Crystal; Symmetry; System; Method; Remark; Substitution energy [eV]
CrMo2W; F-43m, No. 216; Sb substitutional on Cr (SbCr), 1-in-8 replacement; DFT-PBEsol; doubtful; 1.24
InCo2FeN; P2/m, No. 10; Al substitutional on Co (AlCo), 1-in-12 replacement; DFT-r2SCAN; -; 0.53
ilmenite NbLiO3; -; Se substitutional on Nb (SeNb), 1-in-8 replacement; r2SCAN+D3(BJ)-ATM; doubtful: it includes the strain energy of another functional's geometry; 8.89
Pd3PtSr2Si4; C222, No. 21; In substitutional on Pd (InPd) (4-fold site), 1-in-9 replacement; DFT-PBEsol; -; 1.44
ScSe2; -; Ti substitutional on Sc (TiSc) in a sheet, 1-in-12 replacement; DFT-PBEsol; -; 1.47
Zn2AuBaGe; I4mm, No. 107; Ag substitutional on Au (AgAu), 1-in-5 replacement; DFT (LDA); doubtful: it includes the strain energy of another functional's geometry; 0.78
FeCu2SiSe4; Fmm2, No. 42; Al substitutional on Si (AlSi), 1-in-4 replacement; DFT-PBEsol; -; -0.95
Cu2Pt7; P-31m, No. 162; Ag substitutional on Cu (AgCu), 1-in-6 replacement; TM; doubtful: it includes the strain energy of another functional's geometry; 0.51
Zr6GaBi; Pm-3; Hf substituting for Zr, 1 in 24; DFT-r2SCAN; -; 0.24
Sn4CuAu2Co; P2/m, No. 10; Pt substitutional on Cu (PtCu), 1-in-4 replacement; vdW-DF; doubtful: it includes the strain energy of another functional's geometry; -0.96
Hg₃Zn₄Te₇; No. 1; B-for-Zn substitution (site 2 of 4), 1 in 8; DFT-HSE06; doubtful: it includes the strain energy of another functional's geometry; 3.82
ZrSn4S7Se3; P3m1; P substituting for Se (site 1 of 3), 1 in 9; SevenNet-0+D3(BJ) (machine-learned potential); -; 0.92
Zn2AuZr; F-43m, No. 216; Al substitutional on Zn (AlZn) (next to 4 Au and 4 Zn), 1-in-16 replacement; AM05; doubtful: it includes the strain energy of another functional's geometry; -0.04
HgI2Cl; P1, No. 1; Se substitutional on I (SeI) (site 3 of 4), 1-in-16 replacement; r2SCAN+D3(BJ); -; 1.41
Tl13Na3K8; R-3m, No. 166; Sr substitutional on K (SrK) (12-fold site), 1-in-8 replacement; DFT-HSE06; doubtful: it includes the strain energy of another functional's geometry; -0.44
Cu2ZnGeTe4; I-42m; Mn substituting for Ge, 1 in 4; mBEEF; doubtful: it includes the strain energy of another functional's geometry; -0.42
NbS2; P-6m2, No. 187; P substitutional on S (PS) (site 3 of 4), 1-in-24 replacement; r2SCAN+D3(BJ); -; 1.99
GaAgPt2; P4/mmm, No. 123; Ge substitutional on Ga (GeGa), 1-in-8 replacement; DFT-r2SCAN; -; 1.03
ilmenite-type ZnSnO3; R-3; Cd substituting for Sn, 1 in 8; DFT-HSE06; -; 5.96
Ag6SrAs2; P4/mmm, No. 123; Zn substitutional on Ag (ZnAg) (site 1 of 3), 1-in-24 replacement; PET-OMAD-S (machine-learned potential); -; -0.23
Ti2Hf2S5Se3; P3m1, No. 156; Lu substitutional on Hf (LuHf) (site 1 of 2), 1-in-8 replacement; r2SCAN+D3(BJ)-ATM; -; 0.33
Fe2BaB2O7; R32, No. 155; N substitutional on O (NO) (2-fold site), 1-in-28 replacement; DFT-r2SCAN; "not the ground state; doubtful"; 4.64
TiBaO3; C2221, No. 20; Fe substitutional on Ti (FeTi) (site 1 of 2), 1-in-6 replacement; DFT-r2SCAN; doubtful; 6.37
Hg3Cd4SeTe6; P1, No. 1; Sb substitutional on Te (SbTe) (site 3 of 6), 1-in-12 replacement; PBEsol+D3(BJ); -; 1.22